{"formula": "BaCo2S3", "sg": "Cmcm", "case": "Se substituting for S (4-fold site), 1 in 12", "xc": "MACE-MPA-0 (machine-learned potential)", "substitution energy [eV]": 0.47}
{"formula": "GaZn₂Ir₂", "sg": "P4/mbm, no. 127", "case": "substitutional aluminum impurity at the zinc site, 1 in 12", "xc": "PET-OMAD-S (machine-learned potential)", "substitution energy [eV]": -1.06}
{"formula": "YMgGe", "sg": "I4/mmm, no. 139", "case": "substitutional aluminum impurity at the germanium site, 1 in 10", "xc": "PBEsol", "substitution energy [eV]": 1.52}
{"formula": "orthorhombic Cu₂GeSe₃", "case": "substitutional nitrogen impurity at the selenium site (next to 2 Cu and 2 Ge), 1 in 15", "xc": "PET-OMAD-S (machine-learned potential)", "substitution energy [eV]": 1.07}
{"formula": "tetragonal TiPbO₃", "case": "substitutional germanium impurity at the lead site, 1 in 8", "xc": "r2SCAN", "substitution energy [eV]": 0.83}
{"formula": "L12 Ir₃Ti", "sg": "Pm-3m, no. 221", "case": "substitutional vanadium impurity at the titanium site, 1 in 8", "xc": "SevenNet-0 (machine-learned potential)", "substitution energy [eV]": 1.21}
{"formula": "MoHf₃C₄", "sg": "P-1, no. 2", "case": "substitutional silicon impurity at the carbon site (next to 5 Hf and 1 Mo), 1 in 16", "xc": "HSE06", "substitution energy [eV]": 3.36}
{"formula": "Zn₂SiO₄-II", "case": "substitutional indium impurity at the zinc site, 1 in 12", "xc": "PET-OMat-S (machine-learned potential)", "substitution energy [eV]": 1.19}
{"formula": "Ga₂SSeTe", "sg": "Cm, no. 8", "case": "substitutional chlorine impurity at the sulfur site, 1 in 6", "xc": "PET-OMat-S (machine-learned potential)", "substitution energy [eV]": 0.02}
{"formula": "PtLaBN", "sg": "P4/nmm, no. 129", "case": "substitutional zirconium impurity at the lanthanum site, 1 in 8", "xc": "r²SCAN+SOC", "substitution energy [eV]": 1.37}
{"formula": "SnAg₂STe₂", "sg": "Cm, no. 8", "case": "substitutional selenium impurity at the tellurium site, 1 in 12", "xc": "PBEsol", "substitution energy [eV]": -0.22}
{"formula": "Pt2CuIn4", "sg": "R-3m", "case": "Pd substituting for Pt, 1 in 8", "xc": "SevenNet-l3i5 (machine-learned potential)", "substitution energy [eV]": 0.23}
{"formula": "RhScSr₃O₆", "sg": "R-3c, no. 167", "case": "substitutional lanthanum impurity at the strontium site, 1 in 12", "xc": "PBEsol", "substitution energy [eV]": 0.10}
{"formula": "AlRu₂Nb", "sg": "Fm-3m, no. 225", "case": "substitutional molybdenum impurity at the ruthenium site, 1 in 16", "xc": "PBEsol", "substitution energy [eV]": 1.66}
{"formula": "K2Ti2O5", "sg": "C2/m", "case": "N substituting for O (next to 1 Ti), 1 in 20", "xc": "r²SCAN+D3(BJ)", "remark": "doubtful: it includes the strain energy of another functional's geometry", "substitution energy [eV]": 5.51}
{"formula": "Cd7S2Se3Te2", "sg": "Cm", "case": "Cl substituting for Te (site 1 of 2), 1 in 6", "xc": "HSE06", "remark": "doubtful: it includes the strain energy of another functional's geometry", "substitution energy [eV]": 0.23}
{"formula": "NbHf₄TiC₆", "sg": "P3m1, no. 156", "case": "substitutional nitrogen impurity at the carbon site (site 1 of 6), 1 in 24", "xc": "r²SCAN-L", "remark": "doubtful: it includes the strain energy of another functional's geometry", "substitution energy [eV]": -2.22}
{"formula": "NiNbTe₅", "sg": "P2₁/m, no. 11", "case": "substitutional cobalt impurity at the nickel site, 1 in 4", "xc": "SevenNet-0 (machine-learned potential)", "remark": "doubtful: it includes the strain energy of another functional's geometry", "substitution energy [eV]": 0.00}
{"formula": "eta-UO₃", "case": "substitutional phosphorus impurity at the oxygen site (site 1 of 3), 1 in 24", "xc": "r2SCAN", "remark": "doubtful: it includes the strain energy of another functional's geometry", "substitution energy [eV]": 5.06}
{"formula": "SrBi2Al2O7", "sg": "R32", "case": "Si substituting for Al, 1 in 8", "xc": "PBEsol+D3", "remark": "doubtful: it includes the strain energy of another functional's geometry", "substitution energy [eV]": 0.59}
{"formula": "AgLaO", "sg": "P4/nmm, no. 129", "case": "substitutional manganese impurity at the silver site, 1 in 8", "xc": "OFR2", "remark": "doubtful: it includes the strain energy of another functional's geometry", "substitution energy [eV]": 1.09}
{"formula": "kesterite-type ZnCu₂GeTe₄", "case": "substitutional gallium impurity at the germanium site, 1 in 5", "xc": "optB88-vdW", "substitution energy [eV]": -0.67}
{"formula": "Zn₅Ba", "sg": "Cmcm, no. 63", "case": "substitutional lanthanum impurity at the barium site, 1 in 4", "xc": "SevenNet-l3i5 (machine-learned potential)", "substitution energy [eV]": -0.28}
{"formula": "InLi₂NaF₆", "sg": "R3, no. 146", "case": "substitutional magnesium impurity at the lithium site (site 1 of 2), 1 in 8", "xc": "r2SCAN", "substitution energy [eV]": 0.50}